Formula & Symmetry & System & Method & Remark & Result \\
\hline
TiSi2 & No. 63 & interstitial H diffusion & RPBE on rescaled r2SCAN geometries & not checked against measurements & migration barrier for diffusion within the (010) plane (without zero-point energy) 0.26 eV; migration barrier for diffusion within the (010) plane (with zero-point energy from r2SCAN) 0.20 eV \\
α-cristobalite SiO2(101) with 4.9 Q³ silanols/nm² & - & C atom (in a molecule with no bond to the surface; bonded to 3 H and C; one of 2 alike) of intact adsorbed 3-hexyne, adsorption density 0.61 nm⁻² & PBEsol ΔSCF on r2SCAN+rVV10 geometries & not checked against measurements & core-level C 1s binding-energy shift (relative to C bonded to 3 H and C in gaseous hexyne) -0.49 eV \\
dissociative attachment process e + NbOF3 → O⁻ + NbF3 in the gas phase & - & - & CCSD(T)//ωB97X-D3(BJ) & not checked against measurements; some of this molecule's thresholds have a large triples correction; a ground state's spin is unsure & thermochemical threshold energy at 0 K 6.49 eV \\
3C-SiC (F-43m) with Ge on 1.56% of the Si sites (7.6×10²⁰ cm⁻³) & - & periodic array of neutral dopants, at the undoped r2SCAN lattice, no spin-orbit coupling & DFT (r2SCAN) & not checked against measurements & band velocity relative to the undoped band's (corrected for the array's band folding, conduction band, at the level that one electron per dopant would reach) 1; spectral weight kept by the unfolded band (conduction band, at the level that one electron per dopant would reach) 100 %; share of the band on Ge (conduction band, at the level that one electron per dopant would reach) 1.2 %; share of the band on the replaced atom before doping (conduction band, at the level that one electron per dopant would reach) 1.1 % \\